First-principles data

Compound, Case, Theory, Remark, Result
the reaction AlH(CH3)2* → AlH(CH3)* + CH3* on Al/Ni-terminated NiAl(110) precovered with 8.5 CO per nm², 0.94 nm² cell, rev-vdW-DF2, "this method missed its lab check on clean surfaces' barriers; the layer rearranges into a higher form than its reference, and a lower one may exist", reverse barrier referenced to the products adsorbed separately 0.27 eV
reaction SiH4* → SiH3* + H* on Ni-terminated δ-Ni2Si(100) (axes b < a < c) precovered with 1.9 (EtCp) per nm², 1.57 nm² cell, rev-vdW-DF2, this method missed its lab check on clean surfaces' barriers; the top lies below the separated reactants or products, "reverse barrier referenced to the products adsorbed separately -0.12 eV; transition-state level on the energy profile, with the gas-phase reactant as zero -1.29 eV"